First-principles data

NaAcPb2Se4 (I4/mmm) by DFT-PBEsol → computed band gap Eg 0.75 eV